DFT results

FeGe4Pt3Y2 (P-4m2, tetragonal)
functional: r2SCAN+SOC
density of states within about 0.4 eV of the Fermi level: 0.447 states/eV per atom

In4Ga3Te6Se (P-1), neutral Te vacancy (next to 2 Ga and 4 In), 28-atom cell
functional: HSE06
density of states within about 0.4 eV of the Fermi level: 0.296 states/eV per atom